Computed values

## hafnon (HfSiO4), aluminum–phosphorus defect pair (Al_Si–P_Si), charge 0
DFT (r2SCAN) results
remark: such values missed their lab check
initial-state chemical shift of the oxygen 1s binding energy for one atom 1.8 Å from the centre of the defect, referenced to the perfect lattice: 0.95 eV
initial-state chemical shift of the oxygen 1s binding energy for one atom 1.9 Å from the centre of the defect, referenced to the perfect lattice: -0.76 eV
initial-state contribution to the O 1s XPS binding-energy shift from the pristine crystal, averaged over 2 atoms 2.0 Å from the defect centre: 0.96 eV
initial-state contribution to the O 1s XPS binding-energy shift from the pristine crystal, averaged over 2 atoms 2.1 Å from the defect centre: -0.80 eV
initial-state chemical shift of the oxygen 1s binding energy for one atom 3.3 Å from the centre of the defect, referenced to the perfect lattice: 0.99 eV
initial-state chemical shift of the oxygen 1s binding energy for one atom 3.5 Å from the centre of the defect, referenced to the perfect lattice: -0.83 eV

## ordered Hf0.5Zr0.5O2 [Pc, monoclinic], aluminum–titanium defect pair (Al_Zr–Ti_Hf), polar orthorhombic phase, Hf and Zr in alternate (001) planes, charge -1
DFT (r2SCAN) results
remark: such values missed their lab check
initial-state chemical shift of the oxygen 1s binding energy for one atom 3.0 Å from the centre of the defect, referenced to the perfect lattice: -0.55 eV
initial-state chemical shift of the oxygen 1s binding energy for one atom 3.2 Å from the centre of the defect, referenced to the perfect lattice: -0.28 eV
initial-state chemical shift of the oxygen 1s binding energy for one atom 3.4 Å from the centre of the defect, referenced to the perfect lattice: -0.33 eV
initial-state chemical shift of the oxygen 1s binding energy for one atom 3.7 Å from the centre of the defect, referenced to the perfect lattice: -0.31 eV
initial-state O 1s ΔBE referenced to the defect-free host (1 atom, distance to defect center 3.9 Å, algebraic minimum over 2 nonequivalent sites at that distance): -0.24 eV
initial-state O 1s core-level shift (CLS, binding-energy scale) from pristine bulk for one atom in the shell 3.9 Å from the defect center, higher in value of the shell's 2 site classes: -0.14 eV

## baddeleyite (ZrO2), titanium–vacancy defect pair (Ti_Zr–V_O), charge +2, on the O site with 3 Zr at 2.05 to 2.16 Å
DFT (r2SCAN) results
remark: such values missed their lab check
initial-state chemical shift of the oxygen 1s binding energy for one atom 3.0 Å from the centre of the defect, referenced to the perfect lattice: 0.56 eV
initial-state chemical shift of the oxygen 1s binding energy for one atom 3.2 Å from the centre of the defect, referenced to the perfect lattice: 0.34 eV
O 1s BE shift vs. the defect-free crystal in the initial-state approximation (single atom 3.3 Å from the defect centre, 3rd highest in value of 3 environments at this distance): 0.35 eV
initial-state O 1s core-level shift (ΔBE) from pristine bulk for one atom in the shell 3.3 Å from the defect center, ranked 2nd of the shell's 3 site classes by decreasing value: 0.47 eV
initial-state O 1s core-level binding-energy shift relative to the perfect crystal (single atom 3.3 Å from the defect center, highest value among 3 inequivalent sites at that distance): 0.80 eV
initial-state chemical shift of the oxygen 1s binding energy for one atom 5.3 Å from the centre of the defect, referenced to the perfect lattice: 0.67 eV

## monoclinic HfO2 [P2_1/c, monoclinic], zirconium–nitrogen defect pair (Zr_Hf–N_i), charge +3
DFT (r2SCAN) results
remark: such values missed their lab check
initial-state chemical shift of the oxygen 1s binding energy for one atom 2.0 Å from the centre of the defect, referenced to the perfect lattice: 0.89 eV
O 1s BE shift vs. the defect-free crystal in the initial-state approximation (single atom 2.1 Å from the defect centre, 3rd highest in value of 3 environments at this distance): 0.48 eV
initial-state O 1s core-level shift (ΔBE) from pristine bulk for one atom in the shell 2.1 Å from the defect center, ranked 2nd of the shell's 3 site classes by decreasing value: 2.40 eV
initial-state O 1s core-level binding-energy shift relative to the perfect crystal (single atom 2.1 Å from the defect center, highest value among 3 inequivalent sites at that distance): 2.84 eV
initial-state O 1s ΔBE referenced to the defect-free host (1 atom, distance to defect center 2.2 Å, algebraic minimum over 2 nonequivalent sites at that distance): 0.75 eV
initial-state O 1s core-level shift (CLS, binding-energy scale) from pristine bulk for one atom in the shell 2.2 Å from the defect center, higher in value of the shell's 2 site classes: 2.58 eV